* La2Pt8NiPd (P6/mmm), +1% biaxial strain in the (10-10) plane: DFT-r2SCAN density of states within about 0.4 eV of the Fermi level 0.690 states/eV per atom, energy relative to the unstrained cell 3.377 meV/atom, mean in-plane stress, positive in tension 2.824 GPa
* Au2Al2C3 (R3m): DFT-PBEsol volume 13.2 Å³ per atom
* Rb2AgLuF6 (Fm-3m): DD-r²SCANH calculated smallest direct gap 7.830 eV, median energy of the optical transitions 19.67 eV
* Zr4N3 (C2/m): DFT-r2SCAN calculated band gap 0.00 eV
* Ti8Al4CN3 (P-3m1), [1-100] axis strained uniaxially by -2%: PET-MAD-S 1.6 (machine-learned potential) energy relative to the unstrained cell 4.562 meV/atom, uniaxial stress, positive in tension -5.496 GPa
* MgTaAu6 (P4/mmm), (100)-plane biaxial strain: +2.4%: DFT-r2SCAN volume 17.7 Å³ per atom
* Y2SeO6 (I-42m), (110)-plane biaxial strain: -2%: TPSSh calculated band gap 4.85 eV
* In5GaSb6 (C222): DFT-r2SCAN volume 34.1 Å³ per atom
* C8H2I4O4 (C2/m): vdW-DF-cx calculated smallest direct gap 2.307 eV
* HfNiSi3 (P2/m): DFT-HSE06 formation energy -0.58 eV per atom
* IrCoNi4Al6 (I4mm): DFT-HSE06 density of states within about 0.4 eV of the Fermi level 0.310 states/eV per atom
* Sn2Cd3S3Se2 (R3m): DFT-r2SCAN electron effective mass 0.64 electron masses